DFT results

[LDA+SOC] MgSnPbBr6 (P312) (remark: doubtful: it includes the strain energy of another functional's geometry): E_f = -1.25 eV atom⁻¹
[WC] Ge2SiN4 (R3m), neutral O interstitial, 28-atom supercell: theoretical largest energy gap near the Fermi level = 1.272 eV, theoretical energy separation between the highest filled and lowest empty states = 1.272 eV
[r²SCAN] FeOCl-type TiNI, atomically thin sheet, 1L: ionization energy = 5.48 eV
[WC] TiFeSb4(100) (I422), film thickness 10.0 Å (remark: doubtful: it includes the strain energy of another functional's geometry): specific surface energy = 0.84 J/m^2
[GGA-PBEsol] WNb2MoO10 (P-4m2): V/N = 14.0 Å^3/atom
[GGA-PBEsol] Ge3Si5 (Cm), neutral Ge vacancy (site 2 of 3), 32-atom cell, Ge-rich: energy of formation = 3.33 eV
[GGA-PBEsol] PbF2(001) (P2_12_12_1), film thickness 16.1 Å: mean nearest-neighbor separation = 2.285 Å, separation of the film's two opposite outermost atomic planes = 14.52 Å, separation of the closest pair of atoms = 2.248 Å
[PBE0@PBE] ordered Ge0.75Si0.25 (P6_3mc), neutral antisite Si on the Ge sublattice (next to 1 Ge and 3 Si), 32-atom supercell: theoretical largest energy gap near the Fermi level = 1.527 eV, theoretical energy separation between the highest filled and lowest empty states = 1.527 eV
[GGA-PBEsol] 2H-SiC (P63mc), neutral H interstitial, 48-atom cell, C-rich (remark: doubtful: it includes the strain energy of another functional's geometry): energy of formation = 2.56 eV
[PET-OMat-S (machine-learned potential)] BaC2N2S2 (C2/c), neutral C vacancy, 28-atom cell, from the pure elements: energy of formation = 2.15 eV
[GFN1-xTB (tight binding)] Nb3SnSe6S2, atomically thin sheet: near-Fermi-level density of states (DOS, window half-width ≈ 0.4 eV) = 0.908 states/eV per atom
[GGA-PBE] Ga4AlP5 (I-4m2), (100) surface, 5.8 Å film: theoretical minimum vertical band gap = 0.779 eV
[PET-OMat-S (machine-learned potential)] ordered Ti0.6Zr0.4N (C2/m): modulus of rigidity (Hill average) = 133.5 GPa, Young's modulus (Voigt–Reuss–Hill average) = 339.7 GPa, highest zone-center phonon frequency of the computed cell = 589.4 1/cm, isotropic Poisson ratio (VRH) = 0.273, longitudinal wave velocity of the polycrystalline aggregate = 8.347 km s⁻¹, speed of sound (shear waves, polycrystal) = 4.667 km s⁻¹
[DFT-LDA] CuAu2(001) (C2/c), film thickness 6.8 Å: near-Fermi-level density of states (DOS, window half-width ≈ 0.2 eV) = 0.257 states/eV per atom
[GGA-PBE] WGeSi(110) (I4mm), film thickness 11.6 Å: near-Fermi-level density of states (DOS, window half-width ≈ 0.2 eV) = 0.602 states/eV per atom
[PW91] BeNi3Al2(010) (Cmmm), film thickness 18.0 Å: theoretical E_gap = 0.00 eV
[GGA-PBE] In2Al5P6As (Cm), neutral Al vacancy (site 5 of 5), 42-atom supercell (remark: doubtful: the moment doesn't fit the electron count, so bands are partly filled on this k-mesh): total spin moment per cell = 0.851 μB, maximum site-projected spin moment = 0.042 μB
[DFT-LDA] Ta2N (I41/amd), (110) surface, 6.2 Å film: near-Fermi-level density of states (DOS, window half-width ≈ 0.2 eV) = 0.834 states/eV per atom
[PBEsol+D3(BJ)] GaAlPSb (R3m) (remark: doubtful: the gap is so narrow that the bands may be inverted): CBM effective mass = 0.14 m0
[MACE-MPA-0 (machine-learned potential)] thortveitite-type Y2Si2O7, neutral O self-interstitial, 33-atom supercell, elemental reference states: energy of formation = 1.23 eV
[GGA-PBE] beta-Ge3N4(0001) (P6_3/m), film thickness 4.7 Å: mean nearest-neighbor separation = 1.800 Å, separation of the film's two opposite outermost atomic planes = 3.826 Å, separation of the closest pair of atoms = 1.742 Å
[GGA-PBEsol] TiN (I4/mmm), +3.6% biaxial strain in the (001) plane: near-Fermi-level density of states (DOS, window half-width ≈ 0.4 eV) = 0.459 states/eV per atom
[GGA-PBE] TiTaAl4(100) (P2/m), film thickness 12.1 Å (remark: doubtful: it includes the strain energy of another functional's geometry): specific surface energy = 1.69 J/m^2
[r²SCAN] WSiC2 (R3m), (11-20) surface, 4.7 Å film: workfunction = 4.64 eV